Calculated properties

## scandium monocarbide in R3̄c
r²SCAN results
volume: 12.9 Å3/atom

## YAl₃C₃ in P6₃/mmc
HSE results
calculated direct gap E_g^dir: 1.71 eV
density: 3.93 g/cm³
E_hull (compound itself excluded from the hull): -85 meV per atom

## BiMgO₃ in R3
r2SCANh results
calculated electronic band gap: 2.12 eV

## ordered In₀.₅Ga₀.₅Te₀.₅Se₀.₅ in R3m
HSE06+D3 results
calculated direct gap E_g^dir: 1.10 eV
density: 5.68 g/cm³
E_hull (compound itself excluded from the hull): 36 meV per atom

## pyrochlore Y2Ge2O7 in Fd-3m, temperature: 300
Boltzmann equation in r2SCAN results
average κ_L at 300 K (BTE, r2SCAN): 7.79 W/mK
minimum over directions of the r2SCAN lattice thermal conductivity (LTC) at 300 K: 7.80 W/mK
max-to-min anisotropy ratio of the phonon thermal conductivity at 300 K from r²SCAN BTE calculations: 1.00
average frequency-normalised phonon linewidth at 300 K (Boltzmann transport, r2SCAN): 2.31 %
ratio of coherence conductivity κ_c to total lattice thermal conductivity κ_L at 300 K (BTE with the r2SCAN functional): 7.50 %

## Pd₃AuSb₆Te₂ in R3̄
r²SCAN results
density: 8.65 g/cm³
E_hull (compound itself excluded from the hull): 46 meV per atom
cohesive energy: 3.21 eV per atom
electronic density of states at the Fermi level N(E_F): 0.46 per eV per atom

## SrZn2Sb2 in Pnma, temperature: 300, bands: hse06, carriers: holes, doping: 19
AMSET without the carriers' screening of phonons (r2SCAN's bands fitted to HSE06's, with spin-orbit coupling) results
thermoelectric power from AMSET for 10¹⁹ holes/cm³ at 300 K: 205 μV/K
peak thermoelectric power factor (PF) for holes calculated with AMSET at 300 K: 5.4 μW/(cm K²)
maximum p-type power factor along the best axis at 300 K from AMSET: 9.3 μW/(cm K²)
p-type power factor anisotropy at 300 K (AMSET, best-axis peak over worst-axis value at the same doping): 1.3
p-type zT_max at 300 K for an assumed κ_lat: 0.12

## TbReCo in Cmcm
r²SCAN results
shear modulus of elasticity: 50 GPa
Young's modulus (Y): 133 GPa